First-principles data

PW91 predicts that ZrTaVSi6 (P2) (remark: doubtful: it includes the strain energy of another functional's geometry) has a ΔH_mix relative to ZrTa2Si6 (C222) and ZrV2Si6 (C222) of 6.375 meV atom⁻¹.